Simulation summary

HSE06 ΔSCF on r2SCAN geometries run on amorphous In-Ga-Zn-O (In:Ga:Zn = 10:1:1), In atom (with a share of the trapped electrons; neighbours O at 2.08, 2.17 and 2.19 Å; nearest metal In at 2.93 Å; 2.66 Å from the defect) at interstitial H (charge -1; as a hydroxyl; nearest metals In at 2.6 Å, In at 2.6 Å, In at 2.7 Å, In at 2.8 Å and In at 3.1 Å) (remark: not checked against measurements; a learned potential made the glass; it may ionize in a larger cell; metals trap two of the electrons, and in HSE06 such forms are almost never as stable as charge +1; without the cell's charged background, about 0.2 eV higher per unit of positive charge) finished: In 3d binding energy relative to the average for indium in the defect-free film = -0.15 eV
HSE06 ΔSCF on r2SCAN geometries run on amorphous InGaO_x (In/Ga = 1/1), In atom (neighbours O at 2.08, 2.16, 2.17, 2.17, 2.32 and 2.32 Å; nearest metal Ga at 3.02 Å; 3.78 Å from the defect) at interstitial H (charge +1; as a hydroxyl; nearest metals In at 2.4 Å, Ga at 2.4 Å, Ga at 2.5 Å, In at 2.6 Å and In at 3.8 Å) (remark: not checked against measurements; a learned potential made the glass; without the cell's charged background, about 0.2 eV higher per unit of positive charge) finished: In 3d binding energy relative to the average for indium in the defect-free film = 0.16 eV
r2SCAN ΔSCF run on amorphous InGaO_x (In/Ga = 1/2), In atom (with a share of the trapped electrons; neighbours O at 2.06, 2.12, 2.36 and 2.36 Å; nearest metal Ga at 2.60 Å; 3.05 Å from the defect) at interstitial H (charge -1; as a hydroxyl; nearest metals Ga at 2.5 Å, Ga at 2.6 Å, In at 2.8 Å, In at 3.0 Å and In at 3.1 Å) (remark: not checked against measurements; a learned potential made the glass; metals trap two of the electrons, and in HSE06 such forms are almost never as stable as charge +1; includes a lasting rearrangement of the glass; without the cell's charged background, about 0.2 eV higher per unit of positive charge) finished: In 3d binding energy relative to the average for indium in the defect-free film = -0.27 eV
HSE06 ΔSCF on r2SCAN geometries run on amorphous InZnO_x (In/Zn = 2/1), In atom (with a share of the trapped electrons; neighbours O at 2.18, 2.21, 2.24 and 2.31 Å; nearest metal In at 2.81 Å; 2.14 Å from the defect) at an O vacancy holding one H (charge -1; as H on metal; the missing O was bonded to 3 In and 1 Zn; nearest metals In at 1.9 Å, In at 2.1 Å, In at 2.6 Å, Zn at 2.7 Å and In at 2.9 Å) (remark: not checked against measurements; a learned potential made the glass; it may ionize in a larger cell; metals trap two of the electrons, and in HSE06 such forms are almost never as stable as charge +1; without the cell's charged background, about 0.2 eV higher per unit of positive charge) finished: In 3d binding energy relative to the average for indium in the defect-free film = -0.33 eV